First-principles data

formula; case; theory; mean bond length from Sc to the ligand's O [Å]; mean bond length from Sc to the ligand's OH [Å]; mean bond length from Sc to water [Å]; number of hydrogen bonds donated to the outer waters; number of hydrogen bonds accepted from the outer waters
[Sc(HO2)2(H2O)4]⁺(aq); "dodecahedral, singlet, ligand bound by 2 O and 2 OH, protonated at coordinated O ×2; ligand, in any protonation state: peroxide"; B3LYP-D4/C-PCM with 12 explicit outer waters; 2.056; 2.227; 2.268; 10; 4